* Bi4CoNiO8 (space group P4cc, #103): r2SCAN+U formation enthalpy -1.29 eV atom⁻¹
* CuC2S2 (space group C2/m): r2SCAN+rVV10 formation enthalpy 0.04 eV atom⁻¹
* Li4H(NH2)3 (space group C2): HSE formation enthalpy -0.51 eV atom⁻¹
* Be2IrTi (space group Fm-3m, #225): GGA-PBE formation enthalpy -0.55 eV atom⁻¹
* BiF6Mo (space group Fm-3m, #225): r²SCAN formation enthalpy -2.53 eV atom⁻¹
* B2Be2ScTa (space group P-6m2, #187): r²SCAN formation enthalpy -0.55 eV atom⁻¹
* NbO2F (niobium dioxide fluoride) (space group Amm2, #38): r2SCAN+rVV10 formation enthalpy -2.97 eV atom⁻¹
* ClSbSr2 (space group I41/amd, #141): HSEsol formation enthalpy -1.75 eV atom⁻¹
* RbScF4 (space group Pmmn): r2SCAN+rVV10 formation enthalpy -3.91 eV atom⁻¹
* Co3Cu2Lu (space group P6/mmm, #191): r²SCAN formation enthalpy -0.09 eV atom⁻¹
* Br2La3O4Rb (space group P4/mmm, #123): r²SCAN formation enthalpy -3.22 eV atom⁻¹
* Ca5Pt2Sn (space group I4/mcm, #140): GGA-PBE formation enthalpy -0.80 eV atom⁻¹
* AuCsPd2Se4 (space group Cmmm, #65): r2SCAN+rVV10 formation enthalpy -0.52 eV atom⁻¹
* CoCs2O3 (space group Cmcm, #63): r2SCAN+U+rVV10 formation enthalpy -1.38 eV atom⁻¹
* LuAlO3 (lutetium orthoaluminate) (space group C2/c, #15): GGA-PBE formation enthalpy -3.23 eV atom⁻¹
* K2PdCl4 (potassium chloropalladite) (space group I4/mmm, #139): r2SCAN+rVV10 formation enthalpy -1.65 eV atom⁻¹; vs experiment: K2PdCl4 (P4/mmm): formation enthalpy -259 kcal/mol, or -1.6 eV/atom
* TlInS2 (thallium indium sulfide) (space group Cmc21, #36): r2SCANh formation enthalpy -0.71 eV atom⁻¹
* FeNi (space group R-3m): r²SCAN formation enthalpy 0.00 eV atom⁻¹
* CaGeF6 (space group R-3): HSE formation enthalpy -3.20 eV atom⁻¹
* lambda-lanthanum orthoborate: GGA-PBE formation enthalpy -3.02 eV atom⁻¹
* CsF6N (space group R-3m, #166): r²SCAN formation enthalpy -0.82 eV atom⁻¹
* BiF6Ir (space group R-3, #148): r²SCAN formation enthalpy -2.02 eV atom⁻¹
* BeNaP (space group P4/nmm, #129): r2SCANh formation enthalpy -0.57 eV atom⁻¹
* LiVF6 (space group C2/m): r²SCAN formation enthalpy -3.04 eV atom⁻¹